{"formula": "the gas-phase ion-pair formation e⁻ + W(CO)5(CNMe) → W(CO)5⁺ + CNMe⁻ (as loosely held pieces) + e⁻", "case": "CNMe: methyl isocyanide", "xc": "B2GP-PLYP-D3(BJ)//ωB97X-D3(BJ)", "remark": "not checked against measurements", "thermochemical threshold energy at 0 K [eV]": 10.89}